First-principles data

Task: estimate the DLPNO-CCSD(T)/CBS//B3LYP-D4 plus ωB97M-V/SMD solvation result for the reaction of HOCl with Ge(OH)(SiH3)3 in water to give HCl and Ge(OH)(SiH3)2(OSiH3) (undissociated molecules at 1 mol/L in pure water, no explicit solvent) (remark: checked against only a few measurements).
Answer: Gibbs free energy of reaction at 25 °C -356.3 kJ/mol

Task: estimate the r²SCAN result for interstitial Ar in TaN (space group P-62m) (most stable site, Ar next to 4 Ta and 6 N).
Answer: closest Ar-Ta contact 2.22 Å, closest Ar-N contact 2.39 Å and distance between the Ar atom and the closest Ta site of the perfect lattice 1.89 Å

Task: estimate the rev-vdW-DF2 result for the band of the C-H stretch of CH bonded to two C and Ir (mixed with the antisymmetric C-H stretch of CH2 bonded to two C; 5 modes per cell) at the reacting site after the step O-H* + Ir(EtCp)(cod) → O-Ir(cod)* + EtCpH (cod = 1,5-cyclooctadiene) on α-cristobalite SiO2(101) surface with 4.9 single silanol groups per nm² (1.6 nm² cell) (remark: the product may have lower forms).
Answer: mean length of the bonds involved in the stretch 1.101 Å

Q: What does r2SCAN on r2SCAN+rVV10 geometries give for an isolated slab with 6 metal-atom layers built from bulk P21/c HfO2 in the (-111) orientation (with 2 H2O taken up on each face, doped with 2 Y for Hf and 1 O vacancy per 44 Å² cell, dopants in the outermost cation layer) (remark: the same calculation in r2SCAN+rVV10 missed its lab check; includes a lasting rearrangement of the host)?
A: The yttrium segregation energy with respect to the slab center (negative values favor segregation) is -0.962 eV per Y.